Calculated properties

Q: What does PBEsol give for the close-packed A-type step (square microfacet) on the Ti-terminated (111) surface of TiN (space group Fm-3m) (for the 5-coordinate Ti atom (2.53 Å bond cutoff), (113) vicinal model, 4.3 Å terrace width, non-reconstructed one-layer step, energetically preferred edge termination in PBEsol halfway between the chemical potential limits, 3-coordinate N as its lowest-coordinated atom, nitrogen surplus of 1.3 atoms per edge repeat referenced to crystal and terraces)?
A: The atomic shift from the bulk-truncated position perpendicular to the vicinal plane (positive toward the vacuum) is -0.10 angstrom, the mean bond strain with respect to the bulk crystal is -4.2 % and the ε_d − E_F (occupied states only) is -3.79 eV.

Task: estimate the PBEsol result for a kink in the [1-10]-oriented step on the (110) surface of Ir (space group Fm-3m) (non-reconstructed (15 17 -3) vicinal model, 8.1 Å between kinks, 10.2 Å terraces, Ir site with CN = 6 for r_cut = 3.25 Å).
Answer: atomic shift from the bulk-truncated position perpendicular to the vicinal plane (positive toward the vacuum) -0.19 angstrom, mean bond strain with respect to the bulk crystal -3.6 % and ε_d − E_F (occupied states only) -2.79 eV